Calculated properties

Calculations on the reaction MoCl4* + H2 → MoHCl3* + HCl on AlN(0001), with NH2 on three in four of the top Al atoms and NH3 on the rest, carrying the product of N-H* + MoCl5 → N-MoCl4* + HCl (1.00 nm² cell, gas at 10 Pa) with transition-state theory on optB88-vdW//r2SCAN+rVV10 (remark: not checked against measurements; the polar slab has an unscreened field; the precursor's own reaction is doubtful) yield a log10 of the net rate per site in s⁻¹, ignoring competing reactions (150 °C) of -12.7, a log10 of the net rate per site in s⁻¹, ignoring competing reactions (250 °C) of -9.7, a log10 of the net rate per site in s⁻¹, ignoring competing reactions (350 °C) of -7.6 and a log10 of the net rate per site in s⁻¹, ignoring competing reactions (450 °C) of -6.1. With transition-state theory on optB88-vdW//r2SCAN+rVV10, we obtain for the reaction [C8H18O3P]* + Mo(CO)6 → [C8H18O3P]Mo(CO)5* + CO at a full inhibitor layer of octylphosphonic acid (bound by OctPO3H2 → PC8H18O3* + ½ H2; 5.4 per nm²), less one molecule per cell, on clean W(110) (1.48 nm² cell, gas at 10 Pa) (remark: not checked against measurements; from a constrained structure, not a true saddle; the final products' energy is unknown; the reference layer relaxed to a lower form; with estimated vibrations) a log10 of the net rate per site in s⁻¹, ignoring competing reactions (150 °C) of -55.1, a log10 of the net rate per site in s⁻¹, ignoring competing reactions (250 °C) of -45.1 and a log10 of the net rate per site in s⁻¹, ignoring competing reactions (350 °C) of -38.3. With transition-state theory on ωB97M-V//r2SCAN+rVV10, we obtain for the reaction O-H* + Ru(EtCp)2 → O-Ru(EtCp)* + EtCpH (Ru(EtCp)2 = bis(ethylcyclopentadienyl)ruthenium) at a full inhibitor layer of butylphosphonic acid (bound by BuPO3H2 + OH* → PC4H10O3* + H2O; 3.3 per nm²) on a-HfO2 (6.7 OH/nm²) (1.19 nm² cell, gas at 10 Pa) (remark: not checked against measurements; one patch of a glass that a learned potential made; with estimated vibrations) a log10 of the net rate per site in s⁻¹, ignoring competing reactions (150 °C) of -36.8, a log10 of the net rate per site in s⁻¹, ignoring competing reactions (250 °C) of -30.1 and a log10 of the net rate per site in s⁻¹, ignoring competing reactions (350 °C) of -25.5. Calculations on the reaction [CH3S]* + Ru(tmm)(CO)3 → [CH3S]Ru(tmm)(CO)2* + CO (Ru(tmm)(CO)3 = tricarbonyl(trimethylenemethane)ruthenium) at a full inhibitor layer of methanethiol (bound by MeSH → CH3S* + ½ H2; 6.3 per nm²) on clean Ru(0001) (1.57 nm² cell, gas at 10 Pa) with transition-state theory on r2SCAN+rVV10 (remark: not checked against measurements; an unconfirmed saddle; the separated products may be too high; with estimated vibrations) yield a log10 of the net rate per site in s⁻¹, ignoring competing reactions (150 °C) of -17.7, a log10 of the net rate per site in s⁻¹, ignoring competing reactions (250 °C) of -14.6 and a log10 of the net rate per site in s⁻¹, ignoring competing reactions (350 °C) of -12.4. With transition-state theory on r2SCAN+rVV10, we obtain for the reaction Ru(tmm)(CO)3 → Ru(tmm)(CO)2* + CO* (Ru(tmm)(CO)3 = tricarbonyl(trimethylenemethane)ruthenium) at a full inhibitor layer of hexanethiol (bound by HexSH → C6H13S* + ½ H2; 5.6 per nm²) on bare TiN(100) (1.78 nm² cell, gas at 10 Pa) (remark: not checked against measurements; from a constrained structure, not a true saddle; its electronic state is in doubt; other bonds change too; the final products' energy is unknown; with estimated vibrations) a log10 of the net rate per site in s⁻¹, ignoring competing reactions (150 °C) of -84.8, a log10 of the net rate per site in s⁻¹, ignoring competing reactions (250 °C) of -69.1 and a log10 of the net rate per site in s⁻¹, ignoring competing reactions (350 °C) of -58.4. Calculations on the reaction O-H* + SiH3(NiPr2) → O-SiH2(NiPr2)* + H2 (SiH3(NiPr2) = (diisopropylamino)silane) on a-SiO2 (4.1 OH/nm²) (1.45 nm² cell, gas at 10 Pa) with transition-state theory on r2SCAN+rVV10 (remark: this method missed its lab check on sticking probabilities; one patch of a glass that a learned potential made; the adsorbed and transition states count from slightly different forms of the surface; the slab has a lower form; with estimated vibrations) yield a log10 of the net rate per site in s⁻¹, ignoring competing reactions (150 °C) of -10.7, a log10 of the net rate per site in s⁻¹, ignoring competing reactions (250 °C) of -9.2, a log10 of the net rate per site in s⁻¹, ignoring competing reactions (350 °C) of -8.2 and a log10 of the net rate per site in s⁻¹, ignoring competing reactions (450 °C) of -7.4. Calculations on the reaction Si(nPr)(OMe)3 → Si(nPr)(OMe)2* + OMe* (Si(nPr)(OMe)3 = trimethoxy(propyl)silane) on monoclinic ZrO2(-111), hydroxylated (4.5 bridging OH per nm²) (1.33 nm² cell, gas at 10 Pa) with transition-state theory on r2SCAN+rVV10 (remark: this method missed its lab check on sticking probabilities; includes a rearrangement of the surface; the product can fall back, so it assumes a further step that takes 1 s; with estimated vibrations) yield a log10 of the net rate per site in s⁻¹, ignoring competing reactions (150 °C) of -4.6, a log10 of the net rate per site in s⁻¹, ignoring competing reactions (250 °C) of -3.7, a log10 of the net rate per site in s⁻¹, ignoring competing reactions (350 °C) of -5.1 and a log10 of the net rate per site in s⁻¹, ignoring competing reactions (450 °C) of -7.1. Calculations on the reaction Si(nPr)Cl3 → Si(nPr)Cl2* + Cl* (Si(nPr)Cl3 = trichloro(propyl)silane) on a-Al2O3 (7.2 OH/nm²) (1.11 nm² cell, gas at 10 Pa) with transition-state theory on ωB97M-V//r2SCAN+rVV10 (remark: r2SCAN+rVV10 missed its lab check on sticking probabilities; includes a surface proton's move; one patch of a glass that a learned potential made; the product can fall back, so it assumes a further step that takes 1 s; the slab has a lower form; with estimated vibrations) yield a log10 of the net rate per site in s⁻¹, ignoring competing reactions (150 °C) of -8.8, a log10 of the net rate per site in s⁻¹, ignoring competing reactions (250 °C) of -10.0, a log10 of the net rate per site in s⁻¹, ignoring competing reactions (350 °C) of -10.8 and a log10 of the net rate per site in s⁻¹, ignoring competing reactions (450 °C) of -11.4. With transition-state theory on r2SCAN+rVV10, we obtain for the reaction HfCp(NMe2)3 → C11H22HfN3* + H* (by C-H scission; HfCp(NMe2)3 = (cyclopentadienyl)tris(dimethylamido)hafnium) at a full inhibitor layer of butylamine (bound by BuNH2 → C4H10N* + ½ H2; 6.1 per nm²) on clean Cu(111) (1.48 nm² cell, gas at 10 Pa) (remark: not checked against measurements; a surface atom is drawn up, over an unknown barrier; from a constrained structure, not a true saddle; the final products' energy is unknown; with estimated vibrations) a log10 of the net rate per site in s⁻¹, ignoring competing reactions (150 °C) of -49.9, a log10 of the net rate per site in s⁻¹, ignoring competing reactions (250 °C) of -40.9 and a log10 of the net rate per site in s⁻¹, ignoring competing reactions (350 °C) of -34.7. Calculations on the reaction Ru(EtCp)2 → C14H17Ru* + H* (by C-H scission, and then H2O leaves to the gas; Ru(EtCp)2 = bis(ethylcyclopentadienyl)ruthenium) at a full inhibitor layer of acetic acid (bound by AcOH + OH* → C2H3O2* + H2O; 5.6 per nm²), less one molecule per cell, on Cu native-oxide surrogate, Cu2O(100) with 5.6 bridging OH per square nanometer (1.43 nm² cell, gas at 10 Pa) with transition-state theory on r2SCAN+rVV10 (remark: not checked against measurements; with estimated vibrations) yield a log10 of the net rate per site in s⁻¹, ignoring competing reactions (150 °C) of -11.9, a log10 of the net rate per site in s⁻¹, ignoring competing reactions (250 °C) of -9.2 and a log10 of the net rate per site in s⁻¹, ignoring competing reactions (350 °C) of -7.7. With transition-state theory on optB88-vdW//r2SCAN+rVV10, we obtain for the reaction Hf(NMe2)4 → C8H23HfN4* + H* (by C-H scission; Hf(NMe2)4 = tetrakis(dimethylamido)hafnium) at a full inhibitor layer of trimethoxy(propyl)silane (bound by Si(nPr)(OMe)3 → SiC6H15O3* + ½ H2; 1.8 per nm²), less one molecule per cell, on bare Pt(111) (1.67 nm² cell, gas at 10 Pa) (remark: not checked against measurements; assumes that the H is carried off; with estimated vibrations) a log10 of the net rate per site in s⁻¹, ignoring competing reactions (150 °C) of 1.9, a log10 of the net rate per site in s⁻¹, ignoring competing reactions (250 °C) of 3.8 and a log10 of the net rate per site in s⁻¹, ignoring competing reactions (350 °C) of 4.0. Calculations on the reaction PhCOOH → C7H5O2* + H* (PhCOOH = benzoic acid) on amorphous Si3N4 with 4.3×10¹⁴ cm⁻² NH2 and 4.3×10¹⁴ cm⁻² NH (1.16 nm² cell, gas at 10 Pa) with transition-state theory on r2SCAN+rVV10 (remark: this method missed its lab check on sticking probabilities; its edge-sharing tetrahedra may be unusually reactive; no saddle was found; one patch of a glass that a learned potential made; the product can fall back, so it assumes a further step that takes 1 s; the slab has a lower form) yield a log10 of the net rate per site in s⁻¹, ignoring competing reactions (150 °C) of 1.5, a log10 of the net rate per site in s⁻¹, ignoring competing reactions (250 °C) of -1.6, a log10 of the net rate per site in s⁻¹, ignoring competing reactions (350 °C) of -3.6 and a log10 of the net rate per site in s⁻¹, ignoring competing reactions (450 °C) of -5.1. With transition-state theory on r2SCAN+rVV10, we obtain for the reaction C4H12NSi* + H2 → C4H13NSi + H* at a full inhibitor layer of bis(dimethylamino)dimethylsilane (bound by SiMe2(NMe2)2 + H* → SiC4H12N* + C2H7N; 2.0 per nm²) on amorphous TiO2 with 4.1 OH per nm² (1.46 nm² cell, gas at 10 Pa) (remark: this method missed its lab check on layers' densities and losses; one patch of a glass that a learned potential made; the loss may only thin the layer; the saddle covers only part of the step; with estimated vibrations) a log10 of the net rate per site in s⁻¹, ignoring competing reactions (150 °C) of -22.5, a log10 of the net rate per site in s⁻¹, ignoring competing reactions (250 °C) of -17.8, a log10 of the net rate per site in s⁻¹, ignoring competing reactions (350 °C) of -14.7 and a log10 of the net rate per site in s⁻¹, ignoring competing reactions (450 °C) of -12.4.